| compound | system | functional | remark | result |
|---|---|---|---|---|
| amorphous indium gallium zinc oxide with an atomic ratio of In:Ga:Zn = 3:2:1 | O atom (bonded to 2 In and 2 Ga; 3.85 Å from the defect) at an O vacancy holding one H (charge -1; as H on metal; the missing O was bonded to 2 In and 1 Ga; nearest metals Ga at 1.7 Å, In at 1.8 Å, In at 2.2 Å, Ga at 3.1 Å and Ga at 3.4 Å) | r²SCAN | not checked against measurements; a learned potential made the glass; it may ionize in a larger cell; metals trap two of the electrons, and in HSE06 such forms are almost never as stable as charge +1; without the cell's charged background, about 0.2 eV higher per unit of positive charge; with the core hole its sign may differ | initial-state O 1s binding energy relative to the average for oxygen in the defect-free film 0.10 eV; O 1s binding energy shift without final-state effects, relative to the same atom in the absence of the defect -0.19 eV |
| amorphous Ga-Zn-O with Ga:Zn = 5:1 | O atom (bonded to 3 Ga; 3.66 Å from the defect) at an O vacancy (charge +2; the missing O was bonded to 2 Ga and 1 Zn; nearest metals Ga at 1.6 Å, Ga at 2.4 Å, Zn at 2.8 Å, Ga at 3.4 Å and Ga at 3.6 Å) | r²SCAN | not checked against measurements; a learned potential made the glass; without the cell's charged background, about 0.2 eV higher per unit of positive charge; with the core hole its sign may differ | initial-state O 1s binding energy relative to the average for oxygen in the defect-free film -0.36 eV; O 1s binding energy shift without final-state effects, relative to the same atom in the absence of the defect -0.06 eV |
| amorphous indium gallium zinc oxide with an atomic ratio of In:Ga:Zn = 2:1:3 | O atom (bonded to 3 In and 1 Ga; to 2 In and 1 Ga without the defect; 2.34 Å from the defect) at an O vacancy with two H 3.6 and 3.9 Å away (charge +2; as one H on metal and a hydroxyl; the missing O was bonded to 1 In and 3 Zn; the metals nearest to the vacant site are Zn at 1.7 Å, Zn at 2.2 Å, Zn at 2.2 Å, In at 2.5 Å and Zn at 3.0 Å) | r²SCAN | not checked against measurements; a learned potential made the glass; without the cell's charged background, about 0.2 eV higher per unit of positive charge; with the core hole its sign may differ | initial-state O 1s binding energy relative to the average for oxygen in the defect-free film -0.27 eV; O 1s binding energy shift without final-state effects, relative to the same atom in the absence of the defect 0.19 eV |
| amorphous In-Ga-O with In:Ga = 1:5 | O atom (bonded to 2 In and 1 Ga; to 1 In and 2 Ga without the defect; 3.42 Å from the defect) at an O vacancy (charge 0; the missing O was bonded to 3 Ga; nearest metals Ga at 1.5 Å, Ga at 1.5 Å, Ga at 3.4 Å, Ga at 3.7 Å and Ga at 3.7 Å) | r²SCAN | not checked against measurements; a learned potential made the glass; includes a lasting rearrangement of the glass; with the core hole its sign may differ | initial-state O 1s binding energy relative to the average for oxygen in the defect-free film -0.33 eV; O 1s binding energy shift without final-state effects, relative to the same atom in the absence of the defect -0.77 eV |
| amorphous In-Zn oxide (In:Zn = 1:5) | O atom (bonded to 4 Zn; 2.88 Å from the defect) at two interstitial H from a split H2 (charge 0; as one H on metal and a hydroxyl; the metals nearest to either H are Zn at 1.6 Å, Zn at 2.4 Å, Zn at 2.5 Å, In at 2.6 Å and In at 2.7 Å) | r²SCAN | not checked against measurements; a learned potential made the glass; includes a lasting rearrangement of the glass; with the core hole its sign may differ | initial-state O 1s binding energy relative to the average for oxygen in the defect-free film -0.03 eV; O 1s binding energy shift without final-state effects, relative to the same atom in the absence of the defect 0.04 eV |
| amorphous In-Zn-O with In:Zn = 2:1 | O atom (bonded to 2 In and 1 Zn; 3.36 Å from the defect) at interstitial H (charge +1; as a hydroxyl; nearest metals Zn at 2.3 Å, Zn at 2.4 Å, In at 2.7 Å, Zn at 2.9 Å and In at 2.9 Å) | r²SCAN | not checked against measurements; a learned potential made the glass; without the cell's charged background, about 0.2 eV higher per unit of positive charge; with the core hole its sign may differ | initial-state O 1s binding energy relative to the average for oxygen in the defect-free film -0.04 eV; O 1s binding energy shift without final-state effects, relative to the same atom in the absence of the defect 0.01 eV |
| amorphous Ga-Zn-O with Ga:Zn = 2:1 | O atom (bonded to 3 Ga; 2.79 Å from the defect) at an O vacancy (charge +2; the missing O was bonded to 2 Ga and 1 Zn; nearest metals Ga at 1.9 Å, Ga at 2.2 Å, Zn at 2.5 Å, Ga at 3.4 Å and Ga at 3.5 Å) | r²SCAN | not checked against measurements; a learned potential made the glass; without the cell's charged background, about 0.2 eV higher per unit of positive charge; with the core hole its sign may differ | initial-state O 1s binding energy relative to the average for oxygen in the defect-free film 0.55 eV; O 1s binding energy shift without final-state effects, relative to the same atom in the absence of the defect 0.14 eV |
| amorphous indium gallium zinc oxide with an atomic ratio of In:Ga:Zn = 2:1:2 | O atom (bonded to 1 In and 2 Zn; 3.79 Å from the defect) at an O vacancy with one H 3.5 Å away (charge -1; as H on metal; the missing O was bonded to 1 In, 1 Ga and 1 Zn; the metals nearest to the vacant site are Zn at 1.7 Å, In at 1.9 Å, In at 2.4 Å, Zn at 3.3 Å and In at 3.4 Å) | r²SCAN | not checked against measurements; a learned potential made the glass; it may ionize in a larger cell; metals trap two of the electrons, and in HSE06 such forms are almost never as stable as charge +1; without the cell's charged background, about 0.2 eV higher per unit of positive charge; with the core hole its sign may differ | initial-state O 1s binding energy relative to the average for oxygen in the defect-free film -0.23 eV; O 1s binding energy shift without final-state effects, relative to the same atom in the absence of the defect 0.04 eV |
| amorphous Ga-Zn-O with Ga:Zn = 1:1 | O atom (neighbours Ga at 1.82 Å (which has 4 O), Ga at 1.84 Å (4 O), Zn at 2.01 Å (4 O); 2.84 Å from the defect) at an O vacancy holding one H (charge +1; as H on metal; the missing O was bonded to 2 Ga and 1 Zn; nearest metals Ga at 1.8 Å, Zn at 2.0 Å, Ga at 2.8 Å, Ga at 3.5 Å and Ga at 3.6 Å) | r²SCAN | not checked against measurements; a learned potential made the glass; without the cell's charged background, about 0.2 eV higher per unit of positive charge; with the core hole its sign may differ | initial-state O 1s binding energy relative to the average for oxygen in the defect-free film 0.18 eV; O 1s binding energy shift without final-state effects, relative to the same atom in the absence of the defect 0.44 eV |
| amorphous Ga-Zn-O with Ga:Zn = 1:2 | O atom (bonded to 2 Ga and 1 Zn; 2.81 Å from the defect) at an O vacancy (charge +2; the missing O was bonded to 1 Ga and 3 Zn; nearest metals Zn at 2.5 Å, Zn at 2.7 Å, Zn at 2.8 Å, Zn at 2.9 Å and Ga at 3.0 Å) | r²SCAN | not checked against measurements; a learned potential made the glass; includes a lasting rearrangement of the glass; without the cell's charged background, about 0.2 eV higher per unit of positive charge; with the core hole its sign may differ | initial-state O 1s binding energy relative to the average for oxygen in the defect-free film -0.40 eV; O 1s binding energy shift without final-state effects, relative to the same atom in the absence of the defect -0.19 eV |
| amorphous indium gallium zinc oxide with an atomic ratio of In:Ga:Zn = 3:1:1 | O atom (bonded to 2 In and 2 Zn; 2.97 Å from the defect) at an O vacancy (charge +2; the missing O was bonded to 3 In; nearest metals In at 2.4 Å, In at 2.5 Å, In at 3.0 Å, Zn at 3.1 Å and In at 3.2 Å) | r²SCAN | not checked against measurements; a learned potential made the glass; without the cell's charged background, about 0.2 eV higher per unit of positive charge; with the core hole its sign may differ | initial-state O 1s binding energy relative to the average for oxygen in the defect-free film 0.20 eV; O 1s binding energy shift without final-state effects, relative to the same atom in the absence of the defect 0.26 eV |
| amorphous In-Zn oxide (In:Zn = 5:1) | O atom (bonded to 3 In; 3.16 Å from the defect) at an O vacancy holding one H (charge +1; as H on metal; the missing O was bonded to 3 In; nearest metals In at 1.9 Å, In at 2.0 Å, In at 2.1 Å, Zn at 3.5 Å and In at 3.5 Å) | r²SCAN | not checked against measurements; a learned potential made the glass; without the cell's charged background, about 0.2 eV higher per unit of positive charge; with the core hole its sign may differ | initial-state O 1s binding energy relative to the average for oxygen in the defect-free film -0.42 eV; O 1s binding energy shift without final-state effects, relative to the same atom in the absence of the defect 0.07 eV |
| amorphous indium gallium zinc oxide with an atomic ratio of In:Ga:Zn = 2:1:1 | O atom (bonded to 3 In; 3.14 Å from the defect) at an O vacancy with one H 3.4 Å away (charge -1; as H on metal; the missing O was bonded to 3 In and 1 Zn; the metals nearest to the vacant site are Ga at 1.6 Å, In at 1.7 Å, In at 2.4 Å, Zn at 3.0 Å and In at 3.6 Å) | r²SCAN | not checked against measurements; a learned potential made the glass; metals trap two of the electrons, and in HSE06 such forms are almost never as stable as charge +1; without the cell's charged background, about 0.2 eV higher per unit of positive charge; with the core hole its sign may differ | initial-state O 1s binding energy relative to the average for oxygen in the defect-free film -0.41 eV; O 1s binding energy shift without final-state effects, relative to the same atom in the absence of the defect -0.08 eV |
| amorphous In-Zn-O with In:Zn = 1:1 | O atom (bonded to 2 In and 2 Zn; 2.64 Å from the defect) at an O vacancy with one H 3.6 Å away (charge -1; as H on metal; the missing O was bonded to 1 In and 3 Zn; the metals nearest to the vacant site are In at 2.0 Å, Zn at 2.1 Å, In at 2.4 Å, In at 2.6 Å and Zn at 3.1 Å) | r²SCAN | not checked against measurements; a learned potential made the glass; it may ionize in a larger cell; metals trap two of the electrons, and in HSE06 such forms are almost never as stable as charge +1; without the cell's charged background, about 0.2 eV higher per unit of positive charge; with the core hole its sign may differ | initial-state O 1s binding energy relative to the average for oxygen in the defect-free film -0.07 eV; O 1s binding energy shift without final-state effects, relative to the same atom in the absence of the defect 0.19 eV |
| amorphous Ga-Zn-O with Ga:Zn = 1:5 | O vacancy holding two H (charge 0) | r²SCAN | not checked against measurements; a learned potential made the glass; with the core hole its sign may differ; most sites include a lasting rearrangement of the glass | initial-state O 1s core-level shift (CLS) in binding energy versus the same atoms in the pristine host, averaged first over O within a 4 Å radius of the defect and then over 8 defect sites -0.04 eV; O 1s core-level shift ΔEB in the initial-state approximation, averaged over all O within 4 Å of the defect and referenced to those atoms without the defect (lowest value among 8 sites) -0.29 eV; initial-state O 1s binding energy shift (averaged over O atoms within 4 Å of the defect, relative to the same atoms in the defect-free structure, maximum of 8 sites) 0.10 eV; 1σ dispersion of the initial-state O 1s binding energy shift among 8 sites, averaged per site over O within 4 Å of the defect, relative to the same atoms without the defect 0.12 eV |
| amorphous In-Ga-O with In:Ga = 3:1 | O atom (bonded to 2 In and 1 Ga; 4.00 Å from the defect) at interstitial H (charge +1; as a hydroxyl; nearest metals Ga at 2.4 Å, In at 2.6 Å, In at 2.7 Å, In at 2.9 Å and In at 3.1 Å) | r²SCAN | not checked against measurements; a learned potential made the glass; without the cell's charged background, about 0.2 eV higher per unit of positive charge; with the core hole its sign may differ | initial-state O 1s binding energy relative to the average for oxygen in the defect-free film -0.32 eV; O 1s binding energy shift without final-state effects, relative to the same atom in the absence of the defect -0.01 eV |
| amorphous indium gallium zinc oxide with an atomic ratio of In:Ga:Zn = 1:2:1 | O atom (bonded to 2 In and 1 Ga; 2.56 Å from the defect) at an O vacancy (charge 0; the missing O was bonded to 1 In and 2 Ga; nearest metals Ga at 1.5 Å, Ga at 1.6 Å, In at 2.3 Å, Zn at 2.9 Å and Zn at 2.9 Å) | r²SCAN | not checked against measurements; a learned potential made the glass; with the core hole its sign may differ | initial-state O 1s binding energy relative to the average for oxygen in the defect-free film -0.11 eV; O 1s binding energy shift without final-state effects, relative to the same atom in the absence of the defect 0.14 eV |
| amorphous indium gallium zinc oxide with an atomic ratio of In:Ga:Zn = 1:3:6 | O atom (bonded to 1 In and 3 Zn; 3.08 Å from the defect) at an O vacancy with one H 3.6 Å away (charge -1; as H on metal; the missing O was bonded to 4 Zn; the metals nearest to the vacant site are Zn at 1.6 Å, In at 1.6 Å, Zn at 1.9 Å, Zn at 3.3 Å and Zn at 3.5 Å) | r²SCAN | not checked against measurements; a learned potential made the glass; metals trap two of the electrons, and in HSE06 such forms are almost never as stable as charge +1; without the cell's charged background, about 0.2 eV higher per unit of positive charge; with the core hole its sign may differ | initial-state O 1s binding energy relative to the average for oxygen in the defect-free film 0.38 eV; O 1s binding energy shift without final-state effects, relative to the same atom in the absence of the defect 0.15 eV |
| amorphous In-Ga-Zn oxide (In:Ga:Zn = 1:3:2) | O atom (bonded to 1 Ga and 2 Zn; 3.98 Å from the defect) at an O vacancy (charge 0; the missing O was bonded to 2 Ga and 1 Zn; nearest metals Ga at 1.5 Å, Ga at 1.6 Å, Zn at 1.9 Å, Ga at 3.5 Å and Zn at 3.5 Å) | r²SCAN | not checked against measurements; a learned potential made the glass; with the core hole its sign may differ | initial-state O 1s binding energy relative to the average for oxygen in the defect-free film 0.38 eV; O 1s binding energy shift without final-state effects, relative to the same atom in the absence of the defect 0.09 eV |
| amorphous In-Ga-Zn oxide (In:Ga:Zn = 1:1:4) | O atom (bonded to 2 In and 2 Zn; 3.38 Å from the defect) at an O vacancy (charge 0; the missing O was bonded to 1 In, 1 Ga and 2 Zn; nearest metals Ga at 1.6 Å, Zn at 1.7 Å, In at 2.1 Å, Zn at 2.6 Å and Ga at 3.3 Å) | r²SCAN | not checked against measurements; a learned potential made the glass; with the core hole its sign may differ | initial-state O 1s binding energy relative to the average for oxygen in the defect-free film 0.07 eV; O 1s binding energy shift without final-state effects, relative to the same atom in the absence of the defect 0.05 eV |
| amorphous In-Ga-Zn oxide (In:Ga:Zn = 2:3:1) | O atom (bonded to 1 In and 2 Ga; to 2 In and 2 Ga without the defect; 3.85 Å from the defect) at an O vacancy (charge +2; the missing O was bonded to 2 In and 1 Ga; nearest metals In at 2.1 Å, In at 2.4 Å, Ga at 2.8 Å, Ga at 3.1 Å and Zn at 3.3 Å) | r²SCAN | not checked against measurements; a learned potential made the glass; includes a lasting rearrangement of the glass; without the cell's charged background, about 0.2 eV higher per unit of positive charge; with the core hole its sign may differ | initial-state O 1s binding energy relative to the average for oxygen in the defect-free film 0.07 eV; O 1s binding energy shift without final-state effects, relative to the same atom in the absence of the defect 0.05 eV |
| amorphous In-Ga-Zn oxide (In:Ga:Zn = 3:1:2) | O atom (neighbours Ga at 1.87 Å (which has 4 O), In at 2.10 Å (5 O), In at 2.21 Å (6 O); 2.52 Å from the defect) at an O vacancy with one H 2.8 Å away (charge -1; as H on metal; the missing O was bonded to 2 In, 1 Ga and 1 Zn; the metals nearest to the vacant site are In at 1.5 Å, In at 2.1 Å, Zn at 2.2 Å, Ga at 2.2 Å and Ga at 3.4 Å) | r²SCAN | not checked against measurements; a learned potential made the glass; metals trap two of the electrons, and in HSE06 such forms are almost never as stable as charge +1; without the cell's charged background, about 0.2 eV higher per unit of positive charge; with the core hole its sign may differ | initial-state O 1s binding energy relative to the average for oxygen in the defect-free film 0.60 eV; O 1s binding energy shift without final-state effects, relative to the same atom in the absence of the defect 0.30 eV |
| amorphous indium gallium zinc oxide with an atomic ratio of In:Ga:Zn = 5:1:3 | O atom (bonded to 3 In and 1 Zn; 3.69 Å from the defect) at interstitial H (charge +1; as a hydroxyl; nearest metals Ga at 2.3 Å, In at 2.5 Å, Ga at 2.8 Å, In at 2.9 Å and Zn at 3.0 Å) | r²SCAN | not checked against measurements; a learned potential made the glass; includes a lasting rearrangement of the glass; without the cell's charged background, about 0.2 eV higher per unit of positive charge; with the core hole its sign may differ | initial-state O 1s binding energy relative to the average for oxygen in the defect-free film 0.15 eV; O 1s binding energy shift without final-state effects, relative to the same atom in the absence of the defect 0.06 eV |
| amorphous In-Ga-O with In:Ga = 2:1 | O atom (neighbours Ga at 1.86 Å (which has 4 O), Ga at 1.89 Å (6 O), In at 2.17 Å (6 O)), defect-free, melt-quenched sample 8 | r²SCAN | not checked against measurements; a learned potential made the glass | initial-state O 1s binding energy relative to the average for oxygen in the defect-free film 0.06 eV |
| amorphous In-Ga-O with In:Ga = 1:2 | O atom (bonded to 1 In and 2 Ga; 2.97 Å from the defect) at interstitial H (charge +1; as a hydroxyl; nearest metals Ga at 2.4 Å, Ga at 2.4 Å, Ga at 3.0 Å, Ga at 3.1 Å and In at 3.4 Å) | r²SCAN | not checked against measurements; a learned potential made the glass; without the cell's charged background, about 0.2 eV higher per unit of positive charge; with the core hole its sign may differ | initial-state O 1s binding energy relative to the average for oxygen in the defect-free film 0.55 eV; O 1s binding energy shift without final-state effects, relative to the same atom in the absence of the defect 0.16 eV |
| amorphous indium gallium zinc oxide with an atomic ratio of In:Ga:Zn = 5:1:6 | O atom (bonded to 3 In and 1 Zn; 3.28 Å from the defect) at an O vacancy holding one H (charge +1; as H on metal; the missing O was bonded to 3 In and 1 Zn; nearest metals Zn at 2.0 Å, In at 2.3 Å, In at 2.4 Å, In at 2.8 Å and In at 2.8 Å) | r²SCAN | not checked against measurements; a learned potential made the glass; without the cell's charged background, about 0.2 eV higher per unit of positive charge; with the core hole its sign may differ | initial-state O 1s binding energy relative to the average for oxygen in the defect-free film 0.41 eV; O 1s binding energy shift without final-state effects, relative to the same atom in the absence of the defect -0.05 eV |
| amorphous In-Zn-O with In:Zn = 1:2 | O atom (bonded to 1 In and 3 Zn; 3.81 Å from the defect) at interstitial H (charge +1; as a hydroxyl; nearest metals Zn at 2.3 Å, Zn at 2.4 Å, Zn at 2.5 Å, In at 2.6 Å and Zn at 2.7 Å) | r²SCAN | not checked against measurements; a learned potential made the glass; includes a lasting rearrangement of the glass; without the cell's charged background, about 0.2 eV higher per unit of positive charge; with the core hole its sign may differ | initial-state O 1s binding energy relative to the average for oxygen in the defect-free film -0.04 eV; O 1s binding energy shift without final-state effects, relative to the same atom in the absence of the defect 0.04 eV |
| amorphous indium gallium zinc oxide with an atomic ratio of In:Ga:Zn = 4:2:3 | O atom (bonded to 2 In and 1 Ga; 3.62 Å from the defect) at an O vacancy holding one H (charge -1; as H on metal; the missing O was bonded to 2 In and 2 Zn; nearest metals In at 1.7 Å, In at 2.1 Å, Zn at 2.3 Å, Zn at 2.3 Å and In at 3.2 Å) | r²SCAN | not checked against measurements; a learned potential made the glass; metals trap two of the electrons, and in HSE06 such forms are almost never as stable as charge +1; without the cell's charged background, about 0.2 eV higher per unit of positive charge; with the core hole its sign may differ | initial-state O 1s binding energy relative to the average for oxygen in the defect-free film -0.25 eV; O 1s binding energy shift without final-state effects, relative to the same atom in the absence of the defect 0.14 eV |
| a-In₂O₃ | O atom (bonded to 4 In; 3.97 Å from the defect) at an O vacancy (charge +2; the missing O was bonded to 3 In; nearest metals In at 2.2 Å, In at 2.4 Å, In at 2.6 Å, In at 3.0 Å and In at 3.4 Å) | r²SCAN | not checked against measurements; a learned potential made the glass; without the cell's charged background, about 0.2 eV higher per unit of positive charge; with the core hole its sign may differ | initial-state O 1s binding energy relative to the average for oxygen in the defect-free film 0.01 eV; O 1s binding energy shift without final-state effects, relative to the same atom in the absence of the defect 0.00 eV |
| amorphous In-Ga-Zn oxide (In:Ga:Zn = 1:1:2) | O atom (bonded to 1 In, 1 Ga and 2 Zn; 2.93 Å from the defect) at an O vacancy with one H 2.1 Å away (charge -1; as H on metal; the missing O was bonded to 2 Ga and 1 Zn; the metals nearest to the vacant site are Ga at 1.4 Å, Ga at 1.4 Å, Zn at 2.1 Å, In at 3.1 Å and Zn at 3.1 Å) | r²SCAN | not checked against measurements; a learned potential made the glass; metals trap two of the electrons, and in HSE06 such forms are almost never as stable as charge +1; without the cell's charged background, about 0.2 eV higher per unit of positive charge; with the core hole its sign may differ | initial-state O 1s binding energy relative to the average for oxygen in the defect-free film -0.23 eV; O 1s binding energy shift without final-state effects, relative to the same atom in the absence of the defect -0.49 eV |
| amorphous indium gallium zinc oxide with an atomic ratio of In:Ga:Zn = 10:1:1 | O atom (bonded to 2 In and 1 Ga; 2.87 Å from the defect) at an O vacancy holding one H (charge +1; as H on metal; the missing O was bonded to 2 Ga and 1 Zn; nearest metals Ga at 1.8 Å, Zn at 1.9 Å, Ga at 2.8 Å, Ga at 3.2 Å and In at 3.5 Å) | r²SCAN | not checked against measurements; a learned potential made the glass; without the cell's charged background, about 0.2 eV higher per unit of positive charge; with the core hole its sign may differ | initial-state O 1s binding energy relative to the average for oxygen in the defect-free film 0.34 eV; O 1s binding energy shift without final-state effects, relative to the same atom in the absence of the defect -0.04 eV |
| a-Ga₂O₃ | O atom (bonded to 3 Ga; 3.29 Å from the defect) at an O vacancy holding two H (charge +2; as one H on metal and a hydroxyl; the missing O was bonded to 3 Ga; nearest metals Ga at 1.7 Å, Ga at 2.1 Å, Ga at 2.9 Å, Ga at 3.3 Å and Ga at 3.4 Å) | r²SCAN | not checked against measurements; a learned potential made the glass; without the cell's charged background, about 0.2 eV higher per unit of positive charge; with the core hole its sign may differ | initial-state O 1s binding energy relative to the average for oxygen in the defect-free film 0.16 eV; O 1s binding energy shift without final-state effects, relative to the same atom in the absence of the defect 0.12 eV |